[r2SCAN] Si dangling bond back-bonded to three Si atoms near the SiO2/Si(001) interface, 0.7 Å into the Si from interface 2, total charge -1, reaction: Si-H + H in a bond of the channel → bare Si + H2 (remark: one path at one site in one model; the bonds that change differ from those named; the same calculation in HSE06 missed its lab check): energy of the initial state relative to the neutral dangling bond alone, H2 in the gas and an electron at the conduction edge of Si = 0.00 eV, energy of the transition state relative to the neutral dangling bond alone, H2 in the gas and an electron at the conduction edge of Si = 0.78 eV, energy of the final state relative to the neutral dangling bond alone, H2 in the gas and an electron at the conduction edge of Si = -0.18 eV